DFT-r2SCAN gives Ra2CePdO6 (Fm-3m) a volume of 15 Å³/atom.